amorphous InGaZnO4 (cooled at 3 K/ps), O atom (bonded to 1 In, 1 Ga and 2 Zn; 3.65 Å from the defect) at interstitial H (charge +1; as a hydroxyl; nearest metals Ga at 2.5 Å, Ga at 2.6 Å, In at 2.6 Å, In at 2.7 Å and In at 2.7 Å)
functional: LAK on r2SCAN geometries
remark: such values missed their lab check; a learned potential made the glass
quadrupole coupling C_Q of ¹⁷O: -2.39 MHz